Computed values

* β-AlGaO$_3$: r2SCAN formation energy -2.70 eV atom⁻¹
* In$_2$Cd$_4$Mg$_{13}$Te$_{18}$ (space group #25): r2SCAN B$_0$ 35 GPa
* Zr$_4$TlO$_2$N$_3$ (space group #166): r2SCAN net magnetization 0.00 μ_B/atom
* Nb$_2$BS$_2$ (space group #166), (0001)-oriented surface: r2SCAN+rVV10 E$_{vac}$ − E$_F$ 5.91 eV
* Tc$_2$Ti$_{15}$Pb$_2$Ca$_{13}$O$_{48}$ (space group #1): r2SCAN (remark: the magnetic order is undecided) net magnetization 0.03 μ_B/atom
* TaTe$_2$Cl$_6$ (space group #2), (001)-oriented surface: r2SCAN+rVV10 surface energy γ 0.13 J/m2
* NbTlK$_3$O$_3$F$_3$ (space group #107), potassium vacancy: r2SCAN+rVV10, against HSE06's band edges donor level below the CBM 1.86 eV, acceptor ionization energy ΔE$_A$ from the valence band edge 1.06 eV, depth of the deepest CTL from the closest band edge 1.06 eV
* Os$_4$Re$_4$HfScHo$_2$ (space group #156), (11$\bar{2}$0)-oriented surface: r2SCAN surface energy γ 2.60 J/m2